First-principles data

tetragonal AgIn5Se4S4 (space group P-42m, No. 111) by r²SCAN+rVV10 => formation energy per atom -0.6 eV/atom